LaO3Y (space group Imma, no. 74) by SCAN+rVV10 → V/N 15.3 Å³ per atom
Ga3N2Sb (space group Cm) by r2SCAN → V/N 16.2 Å³ per atom
W2CuAl (space group Pmmm) by PBEsol (remark: without LO-TO splitting) → highest optical phonon frequency at Γ 355 cm-1
GaN, [0001]–[1-100] shear strain: +1.5% by PET-OMAD-S (machine-learned potential) → energy difference ΔE with respect to the unstrained lattice 0.724 meV atom⁻¹, shear stress 1.337 GPa
InRuZr2 (space group P4/mmm, no. 123) by PBEsol → average DOS within approximately ±0.2 eV of the Fermi level 0.841 states/eV per atom, avg. Fermi velocity vF 2.829 10⁵ m/s
Cd2Mg2S3Se (space group R3m, no. 160) by r2SCAN (remark: without LO-TO splitting) → highest optical phonon frequency at Γ 374 cm-1
SiVZr (space group P4/nmm, no. 129) by PET-OMAD-S (machine-learned potential) (remark: without LO-TO splitting) → highest optical phonon frequency at Γ 376 cm-1
Al3InSb4 (space group I-42m, no. 121) by r2SCAN (remark: without LO-TO splitting) → highest optical phonon frequency at Γ 327 cm-1
CoIn5Lu (space group P4/mmm, no. 123) by HSE06 → frequency of the lowest Γ-point optical mode (negative values denote imaginary frequencies) 71.61 cm-1
As2GdLi3 (space group P-3m1, no. 164) by PBE0 → maximum spin magnetic moment on a single atom 6.888 μB
B5PAs3Sb (space group R3m) by PET-OMat-S (machine-learned potential) → incompressibility 124 GPa
15R-SiC (space group R3m), +1.6% biaxial strain in the (11-20) plane, other dimensions held by non-SCC DFTB (tight binding) (remark: without LO-TO splitting) → highest optical phonon frequency at Γ 705 cm-1; vs expt.: unstrained SiC (15R, R3m): highest zone-centre phonon 965 cm⁻¹ (Raman)
Nb3Se2Ta (space group P4mm, no. 99), biaxial ε∥ = -3%, (001) plane by HSE06+D3(BJ) → V/N 16.5 Å³ per atom
Ca4Pd4LiZn (space group C2/m) by r2SCAN → V/N 21.4 Å³ per atom
NiAs-type BeS by r²SCAN+D3(BJ) → E − EWZ 541.0 meV atom⁻¹
CsKMg4P4Rb2 (space group I4mm, no. 107) by PBE0 → calculated direct band gap 2.984 eV
CoNi2Ga (space group P4/mmm) by HSEsol → average DOS within approximately ±0.2 eV of the Fermi level 0.325 states/eV per atom, spin polarisation near the Fermi level -18.54 %, maximum spin magnetic moment on a single atom 2.036 μB
BaEu4Mg (space group P4/mmm) by PBEsol → net magnetization 5.06 μB per atom
AgBr4Cu3 (space group P-43m, no. 215) by PET-OMat-S (machine-learned potential) → S-wave velocity of the polycrystalline material 1.312 km/s, ΘD (elastic) 151.2 K
GaMoNbTi (space group P4mm, no. 99) by HSE06 → ΘD (elastic) 441.4 K
Nb3WB4 (space group Cm) by PBEsol → ΘD (elastic) 703.0 K
CdClIMgO2Pb (space group Cm, no. 8) by RS-DDH → calculated direct band gap 4.336 eV
Br4C6O6Ru2 (space group C2/m, no. 12), at 2 GPa by HSE06+D3(BJ) → calculated direct band gap 3.508 eV
AlF6Fr2Na (space group Fm-3m, no. 225) by LDA+SOC → heat of formation -3.33 eV/atom